{"formula": "rhombohedral Zn7S6Se", "sg": "R3m", "case": "neutral zinc-site vacancy (site 2 of 7), 42-atom supercell, referenced to the pure elements", "xc": "PET-OMat-S (machine-learned potential)", "formation energy E_f [eV]": 3.63}
{"formula": "monoclinic AlCaSiO4F", "sg": "C2/c", "xc": "r²SCAN", "θ_D from the mean sound velocity [K]": 735.0}
{"formula": "hexagonal RuMgAs", "sg": "P-62m", "xc": "PET-MAD-S 1.6 (machine-learned potential)", "shear modulus (VRH average) [GPa]": 74.53, "VRH Young's modulus [GPa]": 187.0, "elastic modulus C11 [GPa]": 247.9, "elastic modulus C12 [GPa]": 70.27, "elastic modulus C13 [GPa]": 78.63, "elastic modulus C33 [GPa]": 196.2}
{"formula": "trigonal MoNbCr2N4", "sg": "P3m1", "case": "(11-20) slab, 4.2 Å slab", "xc": "HSE06", "remark": "doubtful: it includes the strain energy of another functional's geometry", "surface energy [J m-2]": 2.68}
{"formula": "rhombohedral CuSiAsS", "sg": "R3m", "case": "(11-20) slab, 3.8 Å slab", "xc": "HISS", "ionization potential (IP) [eV]": 6.10}
{"formula": "IrNiSe4", "sg": "C2/m", "case": "sheet, 3 layers", "xc": "LDA", "average DOS within approximately ±0.2 eV of the Fermi level [states/eV per atom]": 0.563}
{"formula": "trigonal NiCo2TiSi5", "sg": "P3m1", "case": "neutral nickel antisite on the cobalt site (next to 5 Si and 3 Ti), 36 atoms/cell", "xc": "HSE06", "average DOS within approximately ±0.4 eV of the Fermi level [states/eV per atom]": 0.264}
{"formula": "La3CuGeS7", "sg": "P63", "xc": "r2SCAN+D3(BJ)-ATM", "calculated width of the largest electronic gap close to E_F [eV]": 2.061, "calculated energy separation between the highest filled and lowest empty states [eV]": 2.061, "experimental value": "band gap 2.57 eV (hexagonal, approximate)"}